Calculated properties

fcc Ca(100) slab in Fm$\bar{3}$m, cubic | r2SCAN meta-GGA | work function: 2.78 eV; vs lab value: Ca (fcc, Fm-3m): work function = 2.9 eV
MgPt$_5$P(113) slab in P4/mmm, tetragonal | r2SCAN meta-GGA | work function: 5.14 eV